Computed values

With r²SCAN+rVV10, we obtain for one Ar atom in amorphous phase of MgAl2O4 (at one cell's bottleneck, in a ring of 3 Al, 3 Mg and 6 O atoms, centred 1.5 Å from the nearest atom of the undisturbed glass, closest contact Ar to Mg 2.57 Å) (remark: a learned potential made the glass; bonds of the glass change) a distance covered in the barrier-crossing hop of 1.3 Å, a maximum net displacement of a glass atom in the jump over the barrier of 1.6 Å, an activation energy for that single hop out of the shallower well (coarser computational settings) of 0.53 eV and an activation energy for that single hop out of the deeper well (coarser computational settings) of 0.79 eV.